First-principles data

Within PBEsol on HSE06 geometries, the Ag$_{\mathrm{In}}$ defect in bixbyite In$_{2}$O$_{3}$ (Ia$\bar{3}$, cubic) (charge +1, spin 1/2, on the In site with 6 O at a mean 2.18 Å, about Ci symmetry, nucleus: In with 6 O at 2.13 to 2.28 Å, 3.37 Å from the atom with the most spin, mean of 2 alike) (remark: the isotropic part lacks core polarization) is found to have an isotropic ¹¹⁵In hyperfine coupling a of -52.1 MHz and an axial ¹¹⁵In hyperfine coupling b (A∥ = a + 2b) of -0.56 MHz.